Computed values

crystal; case; functional; integrated spin density summed over all Al sites [electrons]; integrated spin density summed over all Hf sites [electrons]; integrated spin density summed over all N sites [electrons]; integrated spin density summed over all Si sites [electrons]
aluminium nitride; Hf atom occupying an Al lattice site complexed with a Si atom occupying an Al lattice site, charge state -1, total spin 1/2, point group approx. Cs; r²SCAN on HSE06 geometries; 0.19; 0.36; 0.29; 0.16